Computed values

Formula & Case & Theory & Remark & Result \\
\hline
tetragonal P42/nmc ZrO₂ with Ge and Ce substituting 6.25% and 6.25% of the cations, respectively & unstressed, disorder represented by a single Zr₂₈Ge₂Ce₂O₆₄ quasirandom cell & DFT-HSE06 & the same calculation in r2SCAN+rVV10 missed its lab check & mean static permittivity (at fixed strain) 32.0; lowest principal static permittivity (at fixed strain) 30.1; middle principal static permittivity (at fixed strain) 30.3; highest principal static permittivity (at fixed strain) 35.8 \\
elementary step SiH(CH₃)₃* → Si(CH₃)₃* + H* on Cl-covered Mo(110) with 8.0 preadsorbed Cl atoms per nm² & slab area 1.12 × 10⁻¹⁴ cm² per cell & harmonic transition-state theory on r2SCAN+rVV10//rev-vdW-DF2 & the same calculation in rev-vdW-DF2 missed its lab check on clean surfaces' barriers; the layer rearranges into a higher form than its reference, and a lower one may exist; may be too fast, as any rise to the separated fragments isn't counted & log10 of the forward rate constant in s⁻¹ (200 °C) 5.7; log10 of the forward rate constant in s⁻¹ (300 °C) 6.7; log10 of the forward rate constant in s⁻¹ (400 °C) 7.4; log10 of the reaction probability per collision from the gas (300 °C, if the layer doesn't block it) -6.0 \\